Simulation summary

Calculations on Al5 Bi2 P1 Sb2 (space group R3m, No. 160) with LDA yield a formation energy of -0.14 eV per atom. With vdW-DF3-opt2, we obtain for Ir2Rh3Al5 (space group P4/mmm) (remark: doubtful: it includes the strain energy of another functional's geometry) a formation energy of -1.02 eV per atom.